First-principles data

| compound | functional | Bader charge on the adsorbate (net) [e] | ΔΦ upon adsorption (1 adsorbate per 1.19 nm²) [eV] | highest-frequency harmonic mode of the adsorbate [1/cm] |
|---|---|---|---|---|
| CHCCCHCCHO adsorbed on the Ir(100) surface | rev-vdW-DF2 | -1.02 | -0.89 | 3036 |